1. ordered Cs1.5Rb0.5CrO4 (space group P-3m1, No. 164): r2SCAN meta-GGA m*_DOS (electrons) 7.9 m0, conduction-band effective DOS at 300 K 5.6e+20 per cm³, gap to the next-higher conduction band 0.04 eV, effective mass of a hole (m*_h) 10 m0, valence-band density-of-states effective mass 13 m0, effective valence band density of states (300 K) 1.2e+21 per cm³